Simulation summary

According to PBEsol, SrCaZr2O6 [I-42m] (+1% uniaxial strain along [001]) has a cell volume per atom of 13.4 Å^3/atom.
According to PBE, BaMn4O8 [R-3m] has a cell volume per atom of 13.9 Å^3/atom.